Computed values

One He atom in amorphous phase of HfO2 (at rest in the lowest-energy site of one cell, centered 2.57 Å from the nearest atom of the pristine glass, shortest contact He–O 2.60 Å) was studied in r2SCAN+rVV10 (remark: a learned potential made the glass), where its highest harmonic frequency from the guest-only partial Hessian equals 310 1/cm, its 2nd highest harmonic frequency from the guest-only partial Hessian equals 240 1/cm and its guest harm. vib. freq. (3rd highest, glass fixed) equals 150 1/cm.
Within HSE06 on r2SCAN geometries, a Ga atom (neighbours O at 1.84, 1.85 and 1.87 Å; H at 1.65 Å; nearest metal Zn at 3.17 Å; 1.65 Å from the defect) at an O vacancy holding two H (charge +2; as one H on metal and a hydroxyl; the missing O was bonded to 1 In, 1 Ga and 2 Zn; nearest metals Ga at 1.8 Å, In at 2.1 Å, Zn at 2.4 Å, Zn at 2.5 Å and In at 3.5 Å) in melt-quenched amorphous InGaZnO4 (quench rate 270 K/ps) (remark: such values missed their lab check; a learned potential made the glass; the sign means little, as η is near 1) is found to have a quadrupole interaction constant C_Q of the ⁷¹Ga nucleus of 10.7 MHz and an asymmetry η_Q of the quadrupole coupling tensor of 0.93.
Within r2SCAN-D4//ωB97X-D3(BJ), the dissociative attachment of a free electron to SiH3(NiPr2) (gas phase, products SiH2(NiPr2)⁻ and H) (remark: not checked against measurements) is found to have a 0 K thermochemical threshold energy of 2.60 eV.
Within r2SCAN+SOC, MgCu2-type Al2Sr in No. 227 (r2SCAN-relaxed structure) is found to have a ρλ at constant λ of 13.3 ×10⁻¹⁶ Ω m².
The etch step (*Ge)(*Si)SiF2 + HF(g) + H2O(g) → (*Si)SiF3 + *GeH + H2O(g) (HF breaking the Si-Ge back bond, with H2O as the proton's relay; once the site has reacted with 1 HF) on Si0.5Ge0.5(100)(2×1) with one H per dimer atom (initial coordination shell of one Si at the site: 2 F at 1.60 and 1.60 Å, 1 Si at 2.35 Å, 1 Ge at 2.38 Å, supercell area 1.22 nm²) was studied in ωB97M-V//r2SCAN+rVV10 (remark: not checked against measurements; one random arrangement of the alloy), where its combined adsorption energy of the two reactant molecules before reaction (negative = exothermic) equals -0.78 eV, its reaction energy from the separated reactants to the separated products equals -1.13 eV, its energy of the adsorbed product state with respect to the separated reactants equals -1.18 eV and its reaction energy of the product desorption step equals 0.05 eV.
Manganese replacing zirconium (MnZr) in monoclinic O2Zr was studied in HSE06 (remark: this method missed its lab check), where its lowest value of q among the stable charge states equals -2 e.
A surface O atom (bonded to H and Si, and to Al of the adsorbate; 0.3 Å below the adsorbate-free surface's top heavy atom) beside intact adsorbed AlCl3 on dehydrated a-SiO2 surface carrying free OH groups (1.4 per nm²) alongside strained, exposed Si atoms (adsorption density 0.69 nm⁻²) was studied in PBEsol ΔSCF on r2SCAN+rVV10 geometries (remark: its lab check passed, but had no case like this; one small patch, and a learned potential made the glass; the surface is metastable, as it has a lower form; at best metastable, as a reacted form is lower), where its oxygen 1s ionisation energy referred to the adsorbate-free surface's vacuum level after calibration against a single measured line equals 540.31 eV and its ΔBE(O 1s) vs. the substrate peak equals 2.14 eV.
A vanadium interstitial in Si (charge +2, spin 3/2, about Td symmetry, nucleus: Si with 4 Si at 2.35 to 2.36 Å, 5.96 Å from the atom with the most spin, mean of 12 alike) was studied in DD-PBE0 on HSE06 geometries, where its N↑ − N↓ in the atom's Voronoi cell equals 0.004 electrons.
Within optB88-vdW//PBE0-D3(BJ), the gas-phase reaction Ti(CH3CH(CH3)O)4 → Ti(CH3CH(CH3)O)3(CH3) + CH3CHO (remark: not checked against measurements) is found to have an enthalpy of reaction at 298 K of 186.8 kJ mol⁻¹.
a 4-atom Ru cluster on bare CoSi2(111), ending in a Si-Co-Si trilayer (lowest in energy among the heaped or upright isomers) was studied in r2SCAN+rVV10 (remark: its magnetic state differs between methods), where its shortest Ru-Ru distance in the cluster equals 2.44 Å, its d_min to surface Si equals 2.42 Å, its Σq_Bader over the cluster atoms equals -0.45 e, its Hirshfeld net spin population N↑ − N↓ of the cluster equals 6.0 Bohr magnetons and its cluster/support interaction energy with the isolated cluster kept at its adsorbed geometry (positive for attraction) equals 9.98 eV.
the gas-phase dissociative ionization e⁻ + AlMe2(iPr) → AlMe(iPr)⁺ + CH3 + 2 e⁻ was studied in r2SCAN-D4//ωB97X-D3(BJ) (remark: not checked against measurements), where its 0 K thermochemical threshold energy equals 9.39 eV.
the (010) 180° domain wall in orthorhombic Pca21 Hf0.5Zr0.5O2 (with the tetragonal pattern kept and the polar layers in register, cations ordered in planes that alternate along c, at -2% biaxial strain across the polar axis) was studied in HSE06 on r2SCAN+rVV10 geometries (remark: not checked against measurements), where its theoretical E_g (of a single domain, on the supercell's k-mesh) equals 5.6 eV, its theoretical E_g (with the walls, on the supercell's k-mesh) equals 5.5 eV, its valence band maximum relative to that of a single domain equals 0.13 eV and its conduction band edge relative to a single domain's equals 0.01 eV.
O vacancy near the amorphous Al2O3/amorphous In3GaZn2O8 interface (5.2 Å into the amorphous Al2O3 from interface 1, total charge 0, reaction: the O vacancy + H2 → 2 H on its cations) was studied in RPBE (remark: one path at one site in one model; may include a change elsewhere in the stack; not checked against measurements), where its E_FS relative to neutral site + H2(g) equals -0.23 eV.
Within optB88-vdW//rev-vdW-DF2, the reaction Ti(CH3CH(CH2)CH3)(CH3)Cl2* → Ti(CH3C(CH2)CH3)(CH3)Cl2* + H* on Al-terminated γ-TiAl(110) (remark: the same calculation in rev-vdW-DF2 missed its lab check; further bonds break past the saddle) is found to have a forward activation barrier from the adsorbed reactant of 0.88 eV.
single Cu adatom on a free-standing pristine 1H-MoTe2 monolayer was studied in HSE06+rVV10 on r2SCAN+rVV10 geometries (remark: not checked against measurements), where its through-plane migration barrier across the sheet from the deepest site equals 0.69 eV.
Within rev-vdW-DF2, CH3CHCH2(ads) → CH2CHCH2(ads) + H(ads) on the Ru(0001) surface (remark: this method missed its lab check) is found to have a forward activation barrier from the adsorbed reactant of 0.36 eV and a transition-state energy relative to the gas-phase reactant of -1.10 eV.
the surface step Rh(CH2CHCH2)* + H* → Rh* + CH3CHCH2* on RhAl(110) terminated by both Al and Rh was studied in harmonic transition-state theory on optB88-vdW//rev-vdW-DF2 (remark: the same calculation in rev-vdW-DF2 missed its lab check on barriers; the saddle is only one stage's, and another may be higher; DFT didn't follow the whole path), where its base-10 logarithm of the per-site forward rate constant in s⁻¹ at 200 °C and unit coverages equals 4.8, its base-10 logarithm of the per-site forward rate constant in s⁻¹ at 300 °C and unit coverages equals 6.2, its base-10 logarithm of the per-site forward rate constant in s⁻¹ at 400 °C and unit coverages equals 7.2 and its common logarithm of the rate constant of the back reaction in s⁻¹ per site, at 300 °C and unit coverages equals 9.9.
rock-salt GaN doped with 8.33 at.% Yb (cation basis) (zero stress, one Ga44Yb4N48 special quasirandom structure (SQS)) was studied in PBEsol (remark: not checked against measurements), where its lattice constant a equals 4.278 Å.
Within r2SCAN on HSE06 geometries, the magnesium-hydrogen pair (Mg_{Si}–H_{i}) in beta-N4Si3 (charge 0, spin 1/2, about Cs symmetry, nucleus: N with 2 Si at 1.73 to 1.74 Å and 1 Mg at 1.94 Å, with the most spin) (remark: in a test radical the isotropic part was over 25% off the all-electron value) is found to have a ¹⁴N isotropic hyperfine coupling constant of 40.9 MHz and a dipolar hyperfine coupling T of ¹⁴N (A∥ = A_iso + 2T) of 32.9 MHz.
ligand loss from Mo(CH3C(CH2)(CH3)N)((CH3)3CN)* to give Mo((CH3)3CN)* and CH3C(CH2)(CH3)N* on Mo(110) was studied in optB88-vdW//rev-vdW-DF2 (remark: the same calculation in rev-vdW-DF2 missed its lab check; a ligand is bound by another atom than usual; the saddle has no imaginary mode on a rigid slab; the barrier may be too low, as DFT didn't follow the whole path), where its forward activation barrier from the adsorbed reactant equals 0.89 eV.
the anatase polymorph of TiO2 with 1 O-site vacancy and substitution of 2 Ti by Sc per 8 formula units (most stable configuration found, fully relaxed cell, P1 symmetry) was studied in HSE06 on r2SCAN+rVV10 geometries (remark: not checked against measurements; the anatase cell is probably only metastable; the anatase cell is partly reconstructed), where its theoretical E_g equals 4.6 eV.
Within r2SCAN+rVV10, Mg on Mo's site in 2H-MoS2 in P63/mmc is found to have a Bader charge of the Mg atom in charge state 0 of 1.69 e, a Bader charge of the Mg atom in charge state -1 of 1.69 e and a Bader charge of the Mg atom in charge state -2 of 1.69 e.
an antiparallel bilayer of HfS2 on H-MoTe2 in AbA CbA stacking (sites lettered from the bottom, anions in capitals, strained to a common lattice) was studied in r2SCAN+rVV10 (remark: not checked against measurements; rough, as the gap is nearly or fully closed), where its theoretical E_g equals 0.1 eV.
Within transition-state theory on RPBE, a single Co adatom on Co(0001) with 25% of the surface-layer atoms replaced by Ge (remark: not checked against measurements; the added element's arrangement is assumed; the prefactor is assumed, and may be tenfold off) is found to have a single-path rate of place exchange between adatom and surface atom at 25 °C of 0.00066 s⁻¹, a single-path rate of place exchange between adatom and surface atom at 100 °C of 0.86 s⁻¹, a single-path rate of place exchange between adatom and surface atom at 250 °C of 3100 s⁻¹ and a single-path rate of place exchange between adatom and surface atom at 400 °C of 290000 s⁻¹.